- second intermediate in the aqueous cleavage of the Ge-O bond of Ge(OGeH3)2(OH)-OGeH3 (a cluster model of GeO2) by water, 3 further explicit waters, in pure water, associative path; at this point: adduct: B3LYP-D4/C-PCM Ge–O distance to the leaving group 2.107 angstrom
- the first transition state in the aqueous cleavage of the Ge-O bond of Ge(OH)3-OSiH3 (a cluster model of SiGe's oxide) by HF2⁻, 2 further explicit waters, etchant at 1 mol/L, associative path; at this point: Ge-F forms: B3LYP-D4/C-PCM Ge–O distance to the leaving group 1.795 angstrom, unsigned wavenumber of the imaginary mode 102 cm^-1, Ge···F distance for the bond being formed 2.396 angstrom, angle of the bond being formed to the leaving-group bond 171 °